Computed values

r2SCAN+D3(BJ)-ATM predicts that Ca$_{2}$In$_{4}$OS$_{7}$ [R3m] (remark: doubtful: it includes the strain energy of another functional's geometry) has a ΔE$_{mix}$ vs. Fd-3m CaIn$_{2}$O$_{4}$ and Fd-3m CaIn$_{2}$S$_{4}$ of 45.38 meV atom⁻¹.
r2SCAN+D3(BJ)-ATM predicts that Ca2In4SO7 [R3m] (remark: doubtful: it includes the strain energy of another functional's geometry) has a ΔE$_{mix}$ vs. Fd-3m CaIn$_{2}$O$_{4}$ and Fd-3m CaIn$_{2}$S$_{4}$ of 44.60 meV atom⁻¹.